a-HfO2 with a surface OH coverage of 6.7 per nm², reaction HfCl4 → HfCl3* + Cl* at a full inhibitor layer of HCOOH (bound by HCOOH + OH* → CHO2* + H2O; 6.7 per nm²), surface cell area 1.19 nm², p = 10 Pa
functional: transition-state theory on ωB97M-V//r2SCAN+rVV10
remark: not checked against measurements; from a constrained structure, not a true saddle; one patch of a glass that a learned potential made; other bonds change too; with estimated vibrations
common logarithm of the forward reaction rate coefficient (per second, from the adsorbed state) at 250 °C: -2.4

Ru (0001), bare, reaction [C4H9S]* + CoCp2 → C5H5* + [C4H9S]Co(C5H5) (CoCp2 = bis(cyclopentadienyl)cobalt) at a full inhibitor layer of butanethiol (bound by BuSH → C4H9S* + ½ H2; 5.7 per nm²), surface cell area 1.57 nm², p = 10 Pa
functional: transition-state theory on rev-vdW-DF2//r2SCAN+rVV10
remark: not checked against measurements; from a constrained structure, not a true saddle; with estimated vibrations
common logarithm of the forward reaction rate coefficient (per second, from the adsorbed state) at 250 °C: -47.7

bare W(110), reaction HfCl4 → HfCl3* + Cl* at a full inhibitor layer of aniline (bound by aniline → C6H6N* + ½ H2; 2.7 per nm²), 1.48 nm² cell, gas at 10 Pa
functional: transition-state theory on rev-vdW-DF2//r2SCAN+rVV10
remark: not checked against measurements; from a constrained structure, not a true saddle; the top may be a constrained point on the way into the layer; with estimated vibrations
common logarithm of the forward reaction rate coefficient (per second, from the adsorbed state) at 250 °C: 12.1

dried amorphous SiO2, with strained, exposed Si and 1.4 free OH per nm², reaction [C6H5N]H* + Ru(EtCp)2 → [C6H5N]Ru(EtCp)* + EtCpH (Ru(EtCp)2 = bis(ethylcyclopentadienyl)ruthenium) at a full inhibitor layer of aniline (bound by aniline → C6H6N* + H*; 1.4 per nm²), less one molecule per cell,, 1.45 nm² cell, gas at 10 Pa
functional: transition-state theory on rev-vdW-DF2//r2SCAN+rVV10
remark: not checked against measurements; crowded by its periodic images; one patch of a glass that a learned potential made; the slab has a lower form; with estimated vibrations
common logarithm of the forward reaction rate coefficient (per second, from the adsorbed state) at 250 °C: -16.0

Cu (111), bare, reaction HfCp2Me2 → HfC11H13* + CH3* (HfCp2Me2 = bis(cyclopentadienyl)dimethylhafnium) at a full inhibitor layer of 3-hexyne (bound by hexyne → C6H9* + ½ H2; 2.7 per nm²), surface cell area 1.48 nm², p = 10 Pa
functional: transition-state theory on rev-vdW-DF2//r2SCAN+rVV10
remark: not checked against measurements; a higher saddle may lie on the way; a surface atom is drawn up, over an unknown barrier; an unconfirmed saddle; with estimated vibrations
common logarithm of the forward reaction rate coefficient (per second, from the adsorbed state) at 250 °C: -23.8

bare TiN(100), reaction [CH3O]* + Mo(CO)6 → [CH3O]Mo(CO)5* + CO at a full inhibitor layer of trimethoxy(phenyl)silane (bound by SiPh(OMe)3 → SiC8H11O2* + CH3O*; 1.1 per nm²), 1.78 nm² cell, gas at 10 Pa
functional: transition-state theory on rev-vdW-DF2//r2SCAN+rVV10
remark: not checked against measurements; an unconfirmed saddle; with estimated vibrations
common logarithm of the forward reaction rate coefficient (per second, from the adsorbed state) at 250 °C: -3.1